Simulation summary

the reaction SiCl4* → SiCl3* + Cl* on Si-terminated Mo3Si(110) precovered with 3.0 CO per nm², 1.35 nm² cell / r2SCAN+rVV10//rev-vdW-DF2 (remark: the same calculation in rev-vdW-DF2 missed its lab check on clean surfaces' barriers; any barrier to entering the layer is left out; DFT didn't follow the whole path) / ETS − E(gas-phase reactant): -0.07 eV
pristine Ir(111), ordered monolayer of the alkyne C12H5F17 (R-C≡CH → RCC* + ½ H2, R = 1H,1H,2H,2H-perfluorodecyl), 2.62 molecules per nm², 1 per cell / r2SCAN+rVV10 on rev-vdW-DF2 geometries (remark: not checked against measurements) / φ (uncoated substrate): 5.65 eV
ferroelectric orthorhombic HfO2, missing O atom adjacent to a Mg-for-Hf substitution, charge +1, spin 1/2, on the O site with 3 Hf at a mean 2.10 Å, about C1 symmetry, nucleus: O with 3 Hf at 2.04 to 2.23 Å, 2.56 Å from the atom with the most spin / HSE06 (remark: this charge is never the stable one; the electron may be partly the host's own) / p-projected spin magnetization within the atom's PAW sphere: 0.074 electrons
initial complex of Ga(CH3)3 with SiCl(CH3)3 on the gas-phase ligand-exchange pathway to Ga(CH3)2Cl + Si(CH3)4, singlet / r2SCAN-D4//ωB97X-D3(BJ) (remark: not checked against measurements) / enthalpy minus the summed enthalpies of the isolated reactants, all at 298 K: -26.6 kJ mol⁻¹
polar orthorhombic (Pca21) ZrO2 with In on 6.25% of the cation sites and compensating vacancies on 1.56% of the O sites, clamped to the polar phase's (001) plane at +2% biaxial strain, in its own lowest orientation, one quasi-random Zr30In2O63 cell / r2SCAN+rVV10 / effective coordination number of In: 6.0 / average bond length of In: 2.196 Å / effective coordination number of Zr: 6.5 / average bond length of Zr: 2.151 Å / effective coordination number of O: 3.3 / average bond length of O: 2.153 Å
ZrSi2 in Cmcm, La diffusion via vacancies, on Si's site, paired with a vacancy of Si, axes c < a < b / optB86b-vdW on r2SCAN geometries (remark: not checked against measurements; activation energies built on it missed their lab check) / migration barrier Em (∥ [100]): 2.17 eV / upper estimate of the hopping barrier for two-dimensional migration within the (010) plane: 2.30 eV / upper-bound activation energy for migration in three dimensions: 3.62 eV
4H-SiC, Ir interstitial defect, 4H polytype, charge +2, spin 1/2, about Cs symmetry, nucleus: Si with 4 C at 1.86 to 1.88 Å, 4.03 Å from the atom with the most spin / r2SCAN on HSE06 geometries (remark: this charge is never the stable one; sensitive to the k-mesh) / Voronoi spin population of the atom: 0.041 electrons
α-Al2O3, Zr-for-Al substitution adjacent to a La-for-Al substitution, charge 0, spin 1/2, about C3 symmetry, nucleus: O with 4 Al at 1.85 to 1.99 Å, 3.47 Å from the atom with the most spin, mean of 3 alike / HSE06 / isotropic ¹⁷O HFCC: -1.49 MHz / anisotropic part b of the ¹⁷O hyperfine interaction (A∥ = a_iso + 2b): -0.41 MHz / ¹⁷O CQ: 2.24 MHz / EFG asymmetry (Vxx − Vyy)/Vzz: 0.47 / Voronoi spin population of the atom: 0.006 electrons / p-projected spin magnetization within the atom's PAW sphere: 0.001 electrons
Ga_As near the interface of Al2O3 on GaAs(001) with As termination, 9.4 Å into the GaAs from interface 2, the lower As-terminated (001) face of GaAs against Al2O3, at a site bonded to 4 Ga / TASK (remark: one site in one model; one charge is only metastable; not converged with the cell's size; the same calculation in HSE06 missed its lab check) / ε(+2/+1) − E_VBM, GaAs: -0.44 eV / ε(+1/0) − E_VBM, GaAs: -0.14 eV
amorphous InGaO_x (In/Ga = 1/1), O atom (of a hydroxyl; neighbours In at 2.11 Å (which has 5 O), In at 2.12 Å (6 O); H at 0.973 Å; 0.97 Å from the defect) at interstitial H (charge +1; as a hydroxyl; nearest metals In at 2.7 Å, In at 2.7 Å, In at 2.8 Å, Ga at 3.0 Å and Ga at 3.4 Å), 1 eV broadening, energy scale calibrated to ZnO's measured peak / r2SCAN with half a core hole (remark: not checked against measurements; a learned potential made the glass) / maximum cross-section σ_max of the 1st of 2 O K-edge absorption peaks: 0.61 Mb / σ_abs at O K-edge peak 2 of 2: 1.23 Mb
β-Si3N4(0001) with 6.0 NH2 and 6.0 NH per nm², band of the rock of CH3 bonded to N (mixed with the antisymmetric N-C stretch of CH3 bonded to N; the 3rd highest in wavenumber of 3 such; 4 modes per cell) at the reacting site after the step N-H* + HfCp(NMe2)3 → N-Hf(C5H5)(NMe2)2* + HNMe2, 1.5 nm² cell / r2SCAN+rVV10 (remark: not checked against measurements; the product may have lower forms) / IIR per cell (E ⊥ surface): 2.2 km/mol
α-quartz SiO2, N-for-O substitution adjacent to a B-for-Si substitution, in its lowest form at each charge / HSE06 (remark: the supercell may bias an open shell's anisotropy; not checked against measurements) / gradient of formation energy against tensile biaxial strain, (001) plane, charge -1, p-type limit (EF at VBM): 34 meV/% / dE_f/dε for uniaxial stress ∥ [100] (ε > 0 in tension, q = -1, EF = E_VBM, min. over orientations): 0 meV/% / upper limit over orientations of the formation energy vs. tensile strain slope, uniaxial stress along [100], charge -1, Fermi energy at the valence band edge: 32 meV/%